Simulation summary

formula & symmetry & method & elastic shear modulus [GPa] & Young's modulus of elasticity [GPa] \\
\hline
CrO₃V & R3c & r2SCAN+U & 106 & 275 \\